[r2SCAN meta-GGA] Er3Ga5 (Pnma): plasma frequency = 2.51 eV, root mean square (RMS) electron velocity on the Fermi surface = 3.27 ×10⁵ m/s, bulk resistivity × electron mean free path = 28.2 ×10⁻¹⁶ Ω m², ωp,min = 2.28 eV, largest intraband plasma frequency = 2.74 eV, ρ0λ along the best axis = 24.5 ×10⁻¹⁶ Ω m²
[r2SCAN meta-GGA] Nb4AuGaC2 (P-6m2): V/N = 14.7 Å³ per atom
[r2SCAN+U+rVV10] C4H20MnN4O18V6 (P-1): Weiss temperature = 0.20 K
[r2SCAN+rVV10] SrGa4Se7 (Pmn2_1): electron effective mass along the a axis = 0.19 m_e, me* along c = 0.93 m_e, me* along b = 2.0 m_e